DFT results

r2SCAN run on oxygen at the Σ7 (321)[-111] symmetric tilt grain boundary in body-centered cubic tungsten, areal solute density 1/0.94 nm⁻² (remark: this method missed its lab check) finished: lowest segregation energy, referenced to an interstitial site in bulk W (negative values favour segregation) = -3.05 eV